Simulation summary

At the DFT-PBEsol level, a sheet of SnZrSe$_2$Te$_2$ (remark: doubtful) shows a work function of 5.57 eV.
According to PW91, a sheet of VTe$_2$ has a work function of 4.55 eV.
At the DFT-PBEsol level, a sheet of NbWTe4 shows a work function of 5.00 eV.
According to DFT-PBEsol, a sheet of CdSiSeTe2 (+1% uniaxial strain in its plane, at right angles to a shortest lattice vector) (remark: doubtful) has a work function of 4.74 eV.
According to RPBE, a sheet of ZrSnSe$_4$ (in-plane ε$_{xx}$ = ε$_{yy}$ = +2%) has a work function of 5.84 eV.
According to DFT-PBE, a sheet of FeTaSe$_4$ (uniaxial strain ε$_{xx}$ = +1.2%, x ∥ shortest lattice vector) has a work function of 4.77 eV.
At the DFT-PBE level, a sheet of PdTaNbSe$_6$ (cell parameters taken from PdTaNbS$_6$) shows a work function of 4.98 eV.
According to vdW-DF, a sheet of VSe$_2$ has a work function of 5.40 eV.
According to DFT-PBE, a sheet of VMoSe4 (on the lattice of WMoSe4) has a work function of 5.44 eV.
At the DFT (LDA) level, a sheet of CoTiO$_2$Br$_2$ (in-plane uniaxial ε = +2%, ⊥ shortest lattice translation) (remark: doubtful) shows a work function of 5.53 eV.
At the PBE+SOC level, a sheet of MoReS4 (+1% biaxial strain in its plane) shows a work function of 4.50 eV.
At the DFT-HSE06 level, a sheet of PtSTe (remark: doubtful: this k-mesh is coarse for a metal) shows a work function of 3.97 eV.
At the DFT-PBEsol level, a sheet of GaP (cell parameters taken from InP) (remark: doubtful) shows a work function of 5.73 eV.
According to RPBE, a sheet of PdTa2S5Se (+3% uniaxial strain along a shortest lattice vector) (remark: doubtful) has a work function of 5.39 eV.
At the DFT (LDA) level, a sheet of CeTe3 (-2% biaxial strain in its plane) shows a work function of 4.65 eV.
At the DFT-PBE level, a sheet of TiTe$_2$ (in-plane ε$_{xx}$ = ε$_{yy}$ = +2.4%) shows a work function of 4.94 eV.
According to DFT-PBE, a sheet of NiO (cell parameters taken from CuO) has a work function of 5.01 eV.
At the DFT (LDA) level, an isolated sheet of Cd4SSeTe2 (remark: doubtful) shows a work function of 5.31 eV.
According to DFT (LDA), a sheet of Hf$_3$TiSe$_4$Te$_4$ (cell parameters taken from Hf$_3$ZrSe$_4$Te$_4$) has a work function of 5.07 eV.
At the DFT-PBEsol level, a sheet of TaO$_2$ shows a work function of 6.87 eV.
At the DFT-PBEsol level, a sheet of LuTaS$_2$Se$_2$ (remark: doubtful) shows a work function of 5.77 eV.
According to PBE+SOC, a sheet of GeSSe (remark: doubtful) has a work function of 5.79 eV.
At the rSCAN level, a sheet of WNbS$_4$ shows a work function of 6.14 eV.
At the DFT-PBEsol level, a sheet of WReS$_4$ shows a work function of 4.40 eV.